Simulation summary

formula, symmetry, case, functional, remark, E_surf [J/m2], measured
B2 CoAl, -, "(110) face, 10.0 Å film", PBE, -, 2.28, -
indium phosphide (InP), -, "(110) face, 18.7 Å film", PET-OMAD-S (machine-learned potential), -, 0.69, "surface energy 0.86 J/m² (single crystal, (110) face, indentation bend fracture)"
intermetallic CoNiAl5, "Cm, no. 8", "(010) face, 7.0 Å film", MACE-MPA-0 (machine-learned potential), -, 1.24, -
Al2GeSiO7, Cm, "(010) surface, 11.8 Å film", LDA, doubtful: it includes the strain energy of another functional's geometry, 1.99, -
tin germanide (SnGe), "P63/mmc, no. 194", "(11-20) face, 8.2 Å film", PBE, -, 0.47, -
monoclinic KO3Cl, "P21/m, no. 11", "(010) face, 11.2 Å film", PBEsol, -, 0.18, -
Zr4AgCu, C2/m, "(100) surface, 22.7 Å film", SevenNet-0 (machine-learned potential), -, 1.78, -
orthorhombic NiSi, "Pnma, no. 62", "(001) face, 5.5 Å film", PET-OMat-S (machine-learned potential), -, 1.79, -
indium gallium antimonide (InGaSb2), "Cm, no. 8", "(010) face, 5.7 Å film", PBE+D4, doubtful: it includes the strain energy of another functional's geometry, 0.46, -
ZnSiO3, "C2/m, no. 12", "(100) face, 5.0 Å film", PBE, -, 1.10, -
D019 Mg3Sn, -, "(0001) face, 10.3 Å film", LDA, doubtful: it includes the strain energy of another functional's geometry, 0.63, -
intermetallic FeGa, "Pm-3m, no. 221", "(110) face, 10.2 Å film", PBEsol, -, 1.47, -
silver fluoride (Ag2F), "P-3m1, no. 164", "(10-10) face, 10.0 Å film", MS2, doubtful: it includes the strain energy of another functional's geometry, 0.75, -
zinc-blende CdS, F-43m, "(110) surface, 14.5 Å film", PBE, -, 0.36, -
NbCrGe, P-62m, "(10-10) surface, 11.6 Å film", PBEsol, doubtful, 2.76, -
Ag2CO3, "P21/m, no. 11", "(001) face, 5.0 Å film", PBE, -, 0.29, -
V2MnFe, P4/mmm, "(110) surface, 4.0 Å film", MACE-MPA-0 (machine-learned potential), -, 2.42, -
WFeCo2P2, Pmn21, "(100) surface, 7.2 Å film", MACE-MPA-0 (machine-learned potential), -, 2.06, -
rhombohedral In2O3, -, "(0001) face, 9.7 Å film", r2SCAN, -, 1.36, -
intermetallic MgPb, "R-3m, no. 166", "(11-20) face, 3.6 Å film", PET-OMat-S (machine-learned potential), -, 0.42, -
wurtzite AlP, P63mc, "(10-10) surface, 6.7 Å film", PET-MAD-S 1.6+D3(BJ) (machine-learned potential), -, 1.02, -
HfZrO4, I41/a, "(110) surface, 5.3 Å film", r2SCAN, doubtful: it includes the strain energy of another functional's geometry, 1.85, -
Ni2GeSi, "Pmm2, no. 25", "(110) face, 4.6 Å film", PBE, -, 0.82, -
intermetallic Ru2Cu3Al5, "C2/m, no. 12", "(100) face, 6.1 Å film", r2SCAN, -, 2.22, -
sodium tin sulfide (Na4SnS4), "P-421c, no. 114", "(001) face, 10.4 Å film", LDA, doubtful: it includes the strain energy of another functional's geometry, 0.46, -
titanium niobium nitride (TiNbN2), "I41/amd, no. 141", "(001) face, 8.6 Å film", MACE-MPA-0 (machine-learned potential), -, 1.03, -
Ca4Bi2O, I4/mmm, "(100) surface, 11.7 Å film", r2SCAN, doubtful: it includes the strain energy of another functional's geometry, 0.96, -
TaWMo, Fmm2, "(100) surface, 7.9 Å film", PBE, doubtful: it includes the strain energy of another functional's geometry, 3.53, -
Si9C, "Imm2, no. 44", "(100) face, 7.3 Å film", PBEsol, -, 1.40, -
scandium indium nitride (ScInN2), "P4/mmm, no. 123", "(110) face, 9.1 Å film", r2SCAN, -, 1.10, -
MgGeAs2, "Pna21, no. 33", "(010) face, 12.6 Å film", PBE+D3(BJ), doubtful: it includes the strain energy of another functional's geometry, 0.70, -
cesium iodide (CsI), "Fm-3m, no. 225", "(001) face, 15.3 Å film", SevenNet-0+D3(BJ) (machine-learned potential), -, 0.11, -